DFT results

ωB97M-V/C-PCM//B3LYP-D4 run on Zr(OH)3–OZr(OH)3 + H3O⁺(aq) (Zr–O acid hydrolysis, ZrO2 cluster model), 4 further explicit waters, etchant at 1 mol/L, hydrolysis (remark: this method missed its lab check; includes the metal's uptake of water; the metal may hold too few waters; forms with a further bridge, which can be much lower, were left out) finished: complexation free energy at 25 °C (reactant complex minus separated reactants) = -171.7 kJ mol⁻¹, free energy barrier to Zr–O bond breaking measured from the isolated reactants at 25 °C = -106.9 kJ mol⁻¹, Gibbs free energy change from the separated reactants to the product complex at 25 °C = -156.7 kJ mol⁻¹